Calculated properties

At the r²SCAN level, Lu2ScIr3 (P-3m1) shows a formation energy per atom of -1.03 eV/atom.

At the optB86b-vdW level, TaS2 (R-3m) shows a formation energy per atom of -1.10 eV/atom. In experiments on TaS2 (phase not stated), the formation enthalpy is -354 kJ/mol (298.15 K).